First-principles data

Within TPSS, Cd₂PbSeS₂ (space group Cm) (remark: doubtful: it includes the strain energy of another functional's geometry) is found to have an enthalpy of mixing ΔH_mix from the Imm2 end members PbCd₂S₃ and PbCd₂Se₃ of 1.519 meV per atom.
Mg₃BeSe₄ (space group R3m) was studied in GGA-PBEsol, where its calculated minimum vertical band gap equals 2.505 eV.
IrRu₂V₃ (space group C2/m) (on the lattice of V3Co2Ir) was studied in GGA-PBEsol (remark: without LO-TO splitting), where its ω_max(Γ) equals 319 cm-1.
AlPdCaSi₂ (space group I-4m2) was studied in mBEEF, where its formation energy from the elements equals -0.65 eV per atom.
Ag₂LiRbTe₂ (space group P-3m1) was studied in GGA-PBEsol, where its volume equals 26.8 Å^3/atom.
Within r2SCAN+rVV10, SnF₂Cl₂ (space group P2/c) (at 4.5 GPa) is found to have a calculated electronic band gap of 2.76 eV.
LaAu4Sb (space group F-43m) was studied in r²SCAN, where its polycrystalline P-wave velocity equals 2.964 km s⁻¹, its S-wave velocity of the polycrystalline material equals 0.768 km s⁻¹ and its Debye temperature (elastic) equals 93.46 K.
Within SCAN+rVV10, Ti2Rh (space group I4/mmm) (-1% biaxial strain in the (100) plane) is found to have an electronic density of states near the Fermi level (within about 0.2 eV) of 0.415 states/eV per atom, a ⟨v_F⟩ of 4.369 10⁵ m/s, a strain energy of 3.087 meV per atom and an average of the two in-plane principal stresses (tension taken as positive) of -3.294 GPa.
Al₂Ga₂PSb₂As (space group C2) was studied in GGA-PBEsol (remark: doubtful), where its low-frequency dielectric constant equals 14.7.
HgCs₂IBr₃ (space group Immm) was studied in GGA-PBEsol, where its average ε_∞ equals 4.274 and its direction-averaged n(0) equals 2.067.
Within HSE, Ca₂Sr₂SiGeO₈ (space group C2) is found to have a calculated electronic band gap of 5.54 eV.
Measurements on TaRh (phase not stated) find a band gap of 0 eV (a metal, no gap). TaRh (space group P4/nmm) was studied in HSE, where its calculated electronic band gap equals 0.00 eV.
Within r²SCAN, ordered ZnS₀.₅Se₀.₅ (space group P-4m2) is found to have a formation energy from the elements of -0.91 eV per atom.
Within r²SCAN, AlZrSe (space group P4/nmm) is found to have a volume of 19.9 Å^3/atom.
Within r2SCAN+D4, BaNa₄As₂ (space group R-3m) is found to have a calculated minimum vertical band gap of 1.187 eV.
NbTiHf₂N (space group P4/mmm) was studied in GGA-PBEsol, where its electronic density of states near the Fermi level (within about 0.2 eV) equals 0.654 states/eV per atom, its Hill-averaged shear modulus G_H equals 91.38 GPa, its VRH Young's modulus equals 233.9 GPa, its C11 equals 289.2 GPa, its C12 equals 112.3 GPa and its C13 equals 128.1 GPa.